Calculated properties

Compound & Symmetry & Method & Remark & Fraction of the Wulff shape covered by the predominant {hkl} family [%] \\
\hline
La5BiTe4 & I4/mmm & r2SCAN+rVV10 & 100% if the elements aren't told apart & 66 \\
Co5Ga & C2/m & DFT (r2SCAN) & 56% if the elements aren't told apart & 29 \\
HgIn4Te2Se & P2/m & r2SCAN+rVV10 & 57% if the elements aren't told apart & 39 \\
HfTa2C3 & Immm & DFT (r2SCAN) & 100% if the elements aren't told apart & 66.8 \\
CdIn2SnAs4 & I-42m & r2SCAN+rVV10 & 70% if the elements aren't told apart & 48 \\
Fe4Co5 & I4/mmm & DFT (r2SCAN) & 62% if the elements aren't told apart & 33 \\
Fe8Ni & R-3 & DFT (r2SCAN) & 47% if the elements aren't told apart & 24 \\
Sc2Rh3Sn & P-3m1 & r2SCAN+rVV10 & 80% if the elements aren't told apart & 40 \\
La8P4S3 & C2/m & r2SCAN+rVV10 & 99% if the elements aren't told apart & 33 \\
LiSn3Te4 & Cmmm & r2SCAN+rVV10 & 39% if the elements aren't told apart & 20 \\
HfZr & P4/mmm & DFT (r2SCAN) & 31% if the elements aren't told apart & 22 \\
W4Mo5 & I4/mmm & DFT (r2SCAN) & 58% if the elements aren't told apart & 33 \\
FeCo5Ga2 & I4/mmm & DFT (r2SCAN) & 76% if the elements aren't told apart & 41 \\
In4SbTe3 & I4/mmm & r2SCAN+rVV10 & 82% if the elements aren't told apart & 55 \\
Hf5BN4 & I4/m & DFT (PBEsol) & 94% if the elements aren't told apart & 60 \\
ordered Hg0.5Cd0.5SnSb2 & I-4 & r2SCAN+rVV10 & 33% if the elements aren't told apart & 18 \\